[r²SCAN+rVV10] monoclinic OsAg₃I₂Br₆ [#12]: Fermi-level density of states = 0.20 per eV per atom
[r²SCAN] tetragonal Mo₂TaB₂ [#127]: formation enthalpy = -0.5 eV/atom
[r²SCAN+U] rhombohedral InMn₂BiO₆ [#146]: stiffness matrix element C11 = 270 GPa, stiffness matrix element C12 = 142 GPa, stiffness matrix element C13 = 89.0 GPa, stiffness matrix element C33 = 171 GPa, stiffness matrix element C44 = 63.7 GPa, stiffness matrix element C14 = 2.5 GPa
[r²SCAN] tetragonal Mo₄Sc [#87]: mean net atomic charge of Sc from Bader analysis = 1.36 e, mean net atomic charge of Mo from Bader analysis = -0.34 e
[r²SCAN] hexagonal GaCu₂Y [#194]: Y-4d N(E_F) per eV per Y atom = 1.06, Cu-3d N(E_F) per eV per Cu atom = 0.14, Ga-4s N(E_F) per eV per Ga atom = 0.024, Ga-4p N(E_F) per eV per Ga atom = 0.59
[r²SCAN] hexagonal SnZnSr [#194], 119Sn Mössbauer spectrum: Sn Mössbauer isomer shift with respect to CaSnO₃ or SnO₂ = 1.75 mm/s, Sn quadrupole splitting = 0.36 mm/s, V_zz(Sn) = -4.36 ×10²¹ V/m², η_Q(Sn) = 0.00
[r²SCAN+U] rhombohedral Ni₂Ba₂FrF₉ [#160]: V_zz(Fr) = 13.3 ×10²¹ V/m², η_Q(Fr) = 0.00
[r²SCAN+rVV10 shifted to the HSE06 gap] Cs2AsS5 [P-1]: direct absorption edge (α = 1 μm⁻¹) = 3.02 eV, computed onset energy in excess of the band gap E_g = 0.17 eV, direct absorption edge (α = 10 μm⁻¹) = 3.32 eV, α_direct at λ = 589 nm = 0.00 per μm, ideal solar cell efficiency η (thickness L = 0.5 μm, direct absorption) = 4.1 %